DFT results

With GGA-PBEsol, we obtain for Mn2Fe2Pt2CoNi (Pm) (superlattice with 1/1 periodicity) a spin polarisation near the Fermi level of -0.69 % and a maximum local spin moment of 2.859 μ_B. Calculations on FeCo2Ni (P4/mmm) with GGA-PBEsol (remark: doubtful) yield a spin polarisation near the Fermi level of -42.25 %. With GGA-PBEsol, we obtain for ordered MnCuCdAl0.5In0.5 (P4mm) (superlattice with 2/2 periodicity) (remark: doubtful: differences from other cells or methods may come from unequal k-meshes, smearings or other settings) a spin polarisation near the Fermi level of -22.33 % and a maximum local spin moment of 3.159 μ_B. With LDA (VWN), we obtain for Co2Pt2CuNi (Pmn21) (superlattice with 2/2 periodicity) a spin polarisation near the Fermi level of -55.21 % and a maximum local spin moment of 1.803 μ_B. With WC, we obtain for Sr2ScReO6 (Fm-3m) (remark: doubtful) a spin polarisation near the Fermi level of 15.21 % and a maximum local spin moment of 0.337 μ_B. With LDA+U, we obtain for Co2Zn2O2TeSe (P3m1) (superlattice with 1/1 periodicity) a spin polarisation near the Fermi level of -61.65 % and a maximum local spin moment of 2.484 μ_B. Calculations on SrCaScReO6 (F-43m) (superlattice with 1/1 periodicity) with r²SCAN (remark: doubtful) yield a spin polarisation near the Fermi level of 87.83 % and a maximum local spin moment of 1.558 μ_B. With LAK, we obtain for CoPtCu (Imm2) a spin polarisation near the Fermi level of -57.15 % and a maximum local spin moment of 2.178 μ_B.